{"formula": "ordered Sc0.5In0.5N", "sg": "R-3m", "xc": "DFT (LDA)", "remark": "doubtful: it includes the strain energy of another functional's geometry", "E_f [eV/atom]": -1.2}